Calculated properties

Ba4RhAu (P21/c) by r²SCAN → V_zz(Au) 11.9 ×10²¹ V/m², (V_xx − V_yy)/V_zz at the Au site 0.87, magnitude of C_Q(Au) 157 MHz, highest nuclear quadrupole resonance frequency of gold 87.8 MHz
ScIr4Ga3 (P4/mmm), Ir-193 Mossbauer data by r²SCAN → quadrupole splitting (QS) at the Ir site 1.55 mm/s, V_zz(Ir) 9.91 ×10²¹ V/m², (V_xx − V_yy)/V_zz at the Ir site 0.29